First-principles data

## Ba2ZnMoN4 (space group Pmmn)
DFT-r2SCAN results
electrons per atom (filled shells, N 2p): 4.4
band centre from the valence band top (filled shells, N 2p): -2.08 eV

## Bi2GaIn8 (space group C2/m)
DFT-r2SCAN results
electrons per atom (filled shells, Ga 4p): 2.0
band centre from the Fermi level (filled shells, Ga 4p): -3.57 eV
electrons per atom (filled shells, Bi 6s): 1.8
band centre from the Fermi level (filled shells, Bi 6s): -10.73 eV
electrons per atom (filled shells, Bi 6p): 3.1
band centre from the Fermi level (filled shells, Bi 6p): -2.63 eV

## Bi5Ca5Zn2 (space group C2/m)
r2SCAN+rVV10 results
electrons per atom (filled shells, Zn 3d): 10
band centre from the Fermi level (filled shells, Zn 3d): -8.05 eV
electrons per atom (filled shells, Bi 6s): 1.9
band centre from the Fermi level (filled shells, Bi 6s): -11.30 eV
electrons per atom (filled shells, Bi 6p): 4.5
band centre from the Fermi level (filled shells, Bi 6p): -2.71 eV

## YSc2Rh (space group Cmcm)
DFT-r2SCAN results
electrons per atom (filled shells, Y 4d): 2.1
band centre from the Fermi level (filled shells, Y 4d): -1.53 eV
electrons per atom (filled shells, Sc 3d): 1.7
band centre from the Fermi level (filled shells, Sc 3d): -1.57 eV
electrons per atom (filled shells, Rh 4d): 8.4
band centre from the Fermi level (filled shells, Rh 4d): -2.88 eV

## Cu2HgGeSe2S2 (space group C2)
DFT-r2SCAN results
electrons per atom (filled shells, Cu 3d): 9.8
band centre from the valence band top (filled shells, Cu 3d): -1.95 eV
electrons per atom (filled shells, Hg 5d): 10
band centre from the valence band top (filled shells, Hg 5d): -7.34 eV
electrons per atom (filled shells, Ge 4s): 1.3
band centre from the valence band top (filled shells, Ge 4s): -10.47 eV

## AgAu2In2 (space group Pmmn)
DFT-r2SCAN results
electrons per atom (filled shells, In 5p): 2.2
band centre from the Fermi level (filled shells, In 5p): -3.51 eV

## Al2Pd9Y (space group P4/mmm)
DFT-r2SCAN results
electrons per atom (filled shells, Y 4d): 2.0
band centre from the Fermi level (filled shells, Y 4d): -2.69 eV
electrons per atom (filled shells, Pd 4d): 9.3
band centre from the Fermi level (filled shells, Pd 4d): -2.73 eV
electrons per atom (filled shells, Al 3p): 1.9
band centre from the Fermi level (filled shells, Al 3p): -3.90 eV

## CrNiPt2 (space group P4/mmm)
DFT-r2SCAN results
electrons per atom (filled shells, Cr 3d): 5.0
band centre from the Fermi level (filled shells, Cr 3d): -1.98 eV
electrons per atom (filled shells, Ni 3d): 8.8
band centre from the Fermi level (filled shells, Ni 3d): -1.81 eV
electrons per atom (filled shells, Pt 5d): 8.9
band centre from the Fermi level (filled shells, Pt 5d): -3.88 eV

## Co2In3La7 (space group Cmmm)
DFT-r2SCAN results
electrons per atom (filled shells, In 5s): 1.2
band centre from the Fermi level (filled shells, In 5s): -5.11 eV
electrons per atom (filled shells, In 5p): 2.2
band centre from the Fermi level (filled shells, In 5p): -1.19 eV

## AcSe4Tl2Y (space group P2/m)
r2SCAN+rVV10 results
electrons per atom (filled shells, Tl 6s): 1.9
band centre from the valence band top (filled shells, Tl 6s): -4.71 eV
electrons per atom (filled shells, Tl 6p): 0.9
electrons per atom (filled shells, Y 4d): 1.7
electrons per atom (filled shells, Ac 6d): 1.8
electrons per atom (filled shells, Ac 5f): 0.4

## MnNbTi (space group I4mm)
DFT-r2SCAN results
electrons per atom (filled shells, Ti 3d): 2.9
band centre from the Fermi level (filled shells, Ti 3d): -1.56 eV
electrons per atom (filled shells, Nb 4d): 4.4
band centre from the Fermi level (filled shells, Nb 4d): -2.09 eV
electrons per atom (filled shells, Mn 3d): 6.0
band centre from the Fermi level (filled shells, Mn 3d): -1.55 eV

## B2CaMgO5 (space group P21/c)
DFT-r2SCAN results
electrons per atom (filled shells, B 2p): 1.1
band centre from the valence band top (filled shells, B 2p): -4.46 eV
electrons per atom (filled shells, O 2p): 5.1
band centre from the valence band top (filled shells, O 2p): -2.59 eV

## AlIn3Rh4 (space group P4/mmm)
DFT-r2SCAN results
electrons per atom (filled shells, Rh 4d): 8.5
band centre from the Fermi level (filled shells, Rh 4d): -2.60 eV
electrons per atom (filled shells, In 5s): 0.9
band centre from the Fermi level (filled shells, In 5s): -7.03 eV
electrons per atom (filled shells, In 5p): 2.0
band centre from the Fermi level (filled shells, In 5p): -4.24 eV

## RhRuSi2Y (space group I-4m2)
DFT-r2SCAN results
electrons per atom (filled shells, Si 3p): 2.8
band centre from the Fermi level (filled shells, Si 3p): -3.83 eV

## K2Fe(SeO4)2·2H2O (space group P-1)
r2SCAN+U results
electrons per atom (filled shells, K 3p): 6.0
band centre from the valence band top (filled shells, K 3p): -12.50 eV
electrons per atom (filled shells, Fe 3d): 6.2
band centre from the valence band top (filled shells, Fe 3d): -3.12 eV
electrons per atom (filled shells, H 1s): 0.3
band centre from the valence band top (filled shells, H 1s): -8.59 eV

## Br4Cs2I2Mn (space group I4/mmm)
r2SCAN+U+rVV10 results
electrons per atom (filled shells, Br 4p): 5.5
band centre from the valence band top (filled shells, Br 4p): -2.21 eV